First-principles data

When the (201) surface of CoSi (P213) (outer planes as cut: Si/Si/Si/Si at depths of 0.0/0.3/0.6/0.9 Å) is calculated with optB88-vdW//rev-vdW-DF2 (remark: not checked against measurements), the vacuum work function is 4.85 eV. Experimentally, CoSi (P213) has a work function of 4.87 eV (polycrystal).
We ran DFT (r2SCAN) on an O atom (bonded to 1 In, 1 Ga and 1 Zn; 3.19 Å from the defect) at interstitial H (charge +1; as a hydroxyl; nearest metals Zn at 2.5 Å, In at 2.6 Å, Ga at 2.9 Å, Zn at 2.9 Å and Zn at 3.1 Å) in amorphous InGaZnO4 generated with a cooling rate of 3 K/ps (remark: such values missed their lab check; a learned potential made the glass; includes a lasting rearrangement of the glass) and found that its ¹⁷O NMR quadrupolar coupling parameter C_Q is 4.14 MHz and its EFG asymmetry parameter η is 0.66.
When the reaction Ru(Me-amd)2(CO)2* → Ru(Me-amd)(CO)2* + Me-amd* on Ru(0001) precovered with 5.0 H per nm² (1.59 nm² cell, Me-amd: N,N'-dimethylacetamidinate) is calculated with optB88-vdW//rev-vdW-DF2 (remark: the same calculation in rev-vdW-DF2 missed its lab check on clean surfaces' barriers; the search may have missed a lower arrangement of the layer; DFT didn't follow the whole path; the clean surface's value is doubtful), the coverage-induced shift of the transition-state energy from its clean-surface value, both relative to the gas phase is 0.04 eV.
We ran rev-vdW-DF2 with HSE06 band edges on substitutional Re on the Si site (ReSi) in alpha-quartz silicon dioxide (P3_221, no. 154) (with the pure elements as reservoirs) (remark: not checked against measurements) and found that its midgap formation energy is 7.53 eV and its thermodynamically stable charge state at E_F = E_VBM + E_g/2 is 0.00 e.
When AlH3(N(CH3)3) adsorbed on Al/Ni-terminated NiAl(110) precovered with 1.2 acac per nm² (1.64 nm² cell, acac: acetylacetonate) is calculated with rev-vdW-DF2, the total net Bader charge summed over the adsorbate atoms is 0.37 e, the adsorption-induced work function change is -0.55 eV and the highest adsorbate normal-mode frequency (harmonic approximation) is 3043 cm⁻¹.
When cyclo[C(CHCH2)CHCHCHCHCH](ads) + O(ads) → cyclo[C(CHCH)CHCHCHCHCH](ads) + OH(ads) on Mo(321) is calculated with harmonic transition-state theory on rev-vdW-DF2 (remark: this method missed its lab check on barriers), the base-10 logarithm of the per-site forward rate constant in s⁻¹ at 200 °C and unit coverages is -0.9, the base-10 logarithm of the per-site forward rate constant in s⁻¹ at 300 °C and unit coverages is 1.6, the base-10 logarithm of the per-site forward rate constant in s⁻¹ at 400 °C and unit coverages is 3.3 and the log10 of the backward rate constant in site⁻¹ s⁻¹ at 300 °C and unit coverages is 5.4.
We ran HSE06-D3(BJ)//r2SCAN+rVV10 on the reaction O-H* + Hf(OtBu)4 → O-Hf(OtBu)3* + tBuOH (Hf(OtBu)4 = tetrakis(tert-butoxo)hafnium) at a full inhibitor layer of aniline (bound by aniline + OH* → C6H6N* + H2O; 4.2 per nm²), less one molecule per cell, on a-HfO2 slab with 6.7 surface OH per nm² (1.19 nm² cell) (remark: not checked against measurements; a surface atom is drawn up, over an unknown barrier; an unconfirmed saddle; crowded by its periodic images; one patch of a glass that a learned potential made) and found that its barrier height measured from the adsorbed state is 1.70 eV.
We ran r2SCAN molecular dynamics on a recoiling N atom in trisilicon tetranitride (Si3N4) (β-Si3N4 structure, off the threefold axes, bonded to 3 Si, 182-atom cell at 0 K, kicked about 3° off [11-20], 60° from pointing at a bonded neighbour, on a line that passes 1.4 Å from the N atom 2.5 Å ahead, one trajectory after a recoil of 24.8 eV) and found that its E_pot(t = 2.43 fs) − E_pot(perfect crystal) is 2.34 eV, its E_pot(t = 3.66 fs) − E_pot(perfect crystal) is 4.21 eV, its E_pot(t = 5.58 fs) − E_pot(perfect crystal) is 6.67 eV, its E_pot(t = 7.63 fs) − E_pot(perfect crystal) is 8.79 eV, its E_pot(t = 11.4 fs) − E_pot(perfect crystal) is 13.10 eV and its E_pot(t = 17.85 fs) − E_pot(perfect crystal) is 14.24 eV.
When the reaction [C6H6N]* + Mo(MeCp)(CO)2(NO) → [C6H6N]Mo(MeCp)(CO)(NO)* + CO (Mo(MeCp)(CO)2(NO) = dicarbonyl(methylcyclopentadienyl)(nitrosyl)molybdenum) at a full inhibitor layer of aniline (bound by aniline + OH* → C6H6N* + H2O; 4.5 per nm²), less one molecule per cell, on a-Al2O3 slab with 7.2 surface OH per nm² (1.11 nm² cell) is calculated with HSE06-D3(BJ)//r2SCAN+rVV10 (remark: not checked against measurements; one patch of a glass that a learned potential made; the slab has a lower form), the reaction energy with the products still adsorbed, referenced to the separated reactants is 0.36 eV and the net reaction energy with reactants and products at infinite separation is 0.48 eV.
We ran DFT (r2SCAN) on Cl at an interstitial site in amorphous In-Ga-Zn oxide (In:Ga:Zn = 3:1:1 at. ratio) (charge -1, as a chloride ion, with Cl bonded to Ga at 2.35 Å, Ga at 2.68 Å) (remark: a learned potential made the glass) and found that its highest harmonic wavenumber of the defect with the host atoms frozen is 307 cm⁻¹ and its net atomic charge of that Cl from Bader analysis is -0.69 e.
We ran scalar-relativistic ωB97M-V on a free pair of neutral vanadium and cesium atoms (lowest electronic state found, head-on collision, by centre-of-mass energy) (remark: not checked against measurements) and found that its turning-point distance for a collision energy of 1 eV is 2.265 Å, its turning-point distance for a collision energy of 3 eV is 2.017 Å, its turning-point distance for a collision energy of 10 eV is 1.730 Å, its turning-point distance for a collision energy of 30 eV is 1.450 Å, its turning-point distance for a collision energy of 100 eV is 1.141 Å and its turning-point distance for a collision energy of 300 eV is 0.874 Å.
We ran transition-state theory on rev-vdW-DF2//r2SCAN+rVV10 on the reaction MoO2Cl2 → MoO2Cl* + Cl* at a full inhibitor layer of aniline (bound by aniline → C6H6N* + H*; 4.5 per nm²) on bare C54-TiSi2(001) slab (1.57 nm² cell, gas at 10 Pa) (remark: not checked against measurements; from a constrained structure, not a true saddle; other bonds change too; the slab has a lower form; the top may be a constrained point on the way into the layer; with estimated vibrations) and found that its log10 of the back-reaction rate constant in s⁻¹ at 400 °C is 3.3.
We ran DFT (r2SCAN) on substitutional hydrogen on an oxygen site, H_O, in amorphous indium gallium zinc oxide (In:Ga:Zn = 5:1:3) (remark: a learned potential made the glass; not checked against measurements; the RPA puts such levels lower in energy; leaves out sites that trap nothing; some of its traps are shallow in r2SCAN, and may ionise in a larger cell) and found that its standard deviation of the (+1/-1) charge transition level over sites is 0.23 eV and its standard deviation of the (+1/-1) charge transition level over sites, after any downhill hop in each charge state is 0.28 eV.
When a C atom (bonded to 2 N, and to Si of the surface) of intact adsorbed 1,3-dimethylimidazol-2-ylidene on chlorine-passivated Si(100)-2×1 surface with a single Cl on every dimer atom (coverage 0.85 per nm²) is calculated with r2SCAN+rVV10 (remark: a bond of the surface opens), the C–N bond length is 1.35 Å, the C–Si bond length to the surface is 1.91 Å and the height h above the top non-H atom of the adsorbate-free slab is 0.0 Å.
When P substituting for Ru at the coincidence interface of RuAl(110) with Ta-terminated WC-type TaN(0001) (one solute atom per 1.51 nm², matched at 6:10 surface cells, rotated by 24.7°, TaN strained by 1.6% and -0.5%) is calculated with DFT (r2SCAN) (remark: not checked against measurements; an idealized interface, with no sites tried inside the TaN; a lower, rearranged form isn't counted; its electronic state is unsure; the host has moments that may be an artifact; the conductor would break within itself first), the bulk-to-surface segregation energy (substitutional in RuAl to the TaN fracture face, negative when the surface is preferred) is -3.14 eV.
When the gas-phase reaction P(OtBu)3 → P(OH)(OtBu)2 + Me2C=CH2 is calculated with ωB97M(2)//PBE0-D3(BJ) (remark: not checked against measurements), the enthalpy of activation, ΔH‡, at T = 298 K for one step is 214.5 kJ/mol.
When HfCl4 adsorbed on a full inhibitor layer of butanethiol (bound by BuSH + OH* → C4H9S* + H2O; 2.7 per nm²) on a-TiO2 slab with 4.1 surface OH per nm² (1.46 nm² cell, gas at 10 Pa) is calculated with transition-state theory on optB88-vdW//r2SCAN+rVV10 (remark: not checked against measurements; one patch of a glass that a learned potential made; with estimated vibrations), the log10 of the equilibrium fractional coverage of the molecular (non-dissociated) precursor state at 250 °C, ignoring its reactions is 0.0.
We ran optB88-vdW//rev-vdW-DF2 on HF on Al/Ir-terminated IrAl(110) (remark: the same calculation in rev-vdW-DF2 missed its lab check) and found that its E_ads (negative if bound) is -0.29 eV.
When Ce-doped polar orthorhombic (Pca2_1) ZrO2 with Ce on 6.25% of cation sites, the dopants filling adjacent cation planes normal to the polar phase's c axis in turn (stress-free, Zr30Ce2O64 cell, single domain, axis 1 the long one and 3 along the polarization as counted from fluorite) is calculated with DFT (r2SCAN) (remark: not checked against measurements), the e33 is -1.62 C m⁻², the e31 is -1.95 C m⁻², the e32 is -1.98 C m⁻², the e15 is -0.27 C m⁻² and the e24 is 0.73 C m⁻².
We ran transition-state theory on rev-vdW-DF2//r2SCAN+rVV10 on the reaction Hf(OiPr)4 → C12H27HfO4* + H* (by C-H scission; Hf(OiPr)4 = tetraisopropoxohafnium) at a full inhibitor layer of aniline (bound by aniline → C6H6N* + ½ H2; 5.4 per nm²) on clean Cu(111) (1.48 nm² cell, gas at 10 Pa) (remark: not checked against measurements; a higher saddle may lie on the way; a surface atom is drawn up, over an unknown barrier; an unconfirmed saddle; assumes that the H is carried off; the inhibitors move aside, over an unknown barrier; with estimated vibrations) and found that its log10(r_net / s⁻¹) per site at 150 °C, competing reactions neglected is -25.3, its log10(r_net / s⁻¹) per site at 250 °C, competing reactions neglected is -21.3 and its log10(r_net / s⁻¹) per site at 350 °C, competing reactions neglected is -18.5.
When S on Cu's site in theta-CuAl2 (I4/mcm) is calculated with DFT-PBEsol (remark: it may have changed its form; not checked against measurements), the change in defect formation energy at +2% biaxial strain in the (001) plane is -79 meV.
When the reaction 3 AlH3(N(CH3)3)(g) + Ni(CH2CHCH2)2(g) → NiAl3(s) + 3 N(CH3)3(g) + 2 CH3CHCH2(g) + 7/2 H2(g) is calculated with r2SCAN+rVV10//rev-vdW-DF2 (remark: this method missed its lab check, putting depositions too far uphill), the reaction energy (electronic) is -3.26 eV, the Gibbs free energy of reaction at 200 °C and 1 bar partial pressure of each gas is -6.00 eV, the Gibbs free energy of reaction at 300 °C and 1 bar partial pressure of each gas is -6.57 eV and the Gibbs free energy of reaction at 400 °C and 1 bar partial pressure of each gas is -7.14 eV.
We ran DD-PBE0 on the O-site F dopant in a-Ga2O3 (at an O site originally bonded to Ga at 1.79 Å, Ga at 1.86 Å, Ga at 1.98 Å) (remark: a learned potential made the glass; not checked against measurements; one site in one model; the ion has left its site, so it's more like an interstitial near a neutral vacancy) and found that its (+/-) level's depth below the conduction band minimum is 0.41 eV.
When an O vacancy near the interface of amorphous SiO2 on amorphous InGaZnO4 (3.1 Å into the amorphous InGaZnO4 from interface 2, at a site bonded to 1 Ga + 1 In + 1 Zn) is calculated with HISS (remark: one site in one model; the glass itself may hold the carrier; not converged with the cell's size; a lower structure may be missing; the same calculation in HSE06 missed its lab check), the thermodynamic transition level ε(+2/0) relative to the valence band maximum of amorphous InGaZnO4 is 2.94 eV.